DFT results

Calculations on ThGeS (space group #139) with r2SCAN yield an E_form of -1.59 eV per atom.

Calculations on VW2B4 (space group #71) with r2SCAN yield an E_form of -0.53 eV per atom.

With r2SCAN, we obtain for Ta3Mo2Rh3Si4 (space group #6) a V/N of 14.6 Å^3/atom.

Calculations on nordenskiöldine (CaSn(BO3)2) with r2SCAN yield a highest hole effective mass in any crystal direction of 9.29 m₀, a splitting between the top two valence bands at the VBM of 0.32 eV, a minimum interband spacing to the next-higher band over near-edge electron states of 2.68 eV, a smallest energy separation to the next band among states near the valence band maximum of 0.02 eV, an energy separation between the CBM and the opposite-spin conduction band edge of 0.00 eV and an abs(E_v↑ − E_v↓) of 0.00 eV.